## FePt2Cu (space group Pmmm), -1% uniaxial strain parallel to [010]
GGA-PBE results
near-Fermi-level density of states (DOS, window half-width ≈ 0.4 eV): 0.678 states/eV per atom
maximum spin magnetic moment on a single atom: 3.165 μB